Calculated properties

With one-shot HSE06 on r2SCAN+rVV10 orbitals and geometries, we obtain for an unsupported (001) nanosheet comprising 6 cationic layers of t-ZrO₂ (P42/nmc) (indexed with a = 3.6 Å, b = 3.6 Å, c = 5.2 Å, O adatoms in a peroxo configuration, 2 per 26 Å² cell on each face) (remark: this method missed its lab check; the k-mesh can miss a band edge) an IE from the bulk valence band edge (two-face mean) of 9.06 eV. Calculations on a free-standing (001) film of 6 cation layers cut from polar orthorhombic (Pca21) HfO2 (polar axis c, at -1.5% biaxial strain, with 1 × (OH⁻ added on the positive face and H⁺ added on the negative face) per 25 Å² cell) with r2SCAN+rVV10 (remark: not checked against measurements; sensitive to the arrangement of H; the k-mesh can miss a band edge) yield an ionization energy (IE) of the surface toward which the polarization points of 6.33 eV, an ionization energy of the negative polar surface of 6.66 eV, an electron affinity of the positive polar surface of 2.61 eV, an electron affinity of the negative polar surface of 2.95 eV and a computed E_gap (counting any surface states) of 3.71 eV.